Within DFT (r2SCAN), Zr4BiSbAs2 (space group No. 187) is found to have a mean imaginary part of the interband dielectric function from 800 to 2500 nm of 33.
HfPd8Al2 (space group No. 71) was studied in DFT (r2SCAN), where its N(EF) with SOC equals 0.34 per eV per atom.